Calculated properties

1. B2NP (Pmc21): PBEsol lowest zone-centre optic mode frequency (negative when imaginary) 243.0 cm-1
2. BaSe2S (No. 113), under uniaxial strain of -3% in the [100] direction, other dimensions fixed: PBEsol strain energy per atom 4.451 meV per atom, uniaxial stress (tension positive) -1.815 GPa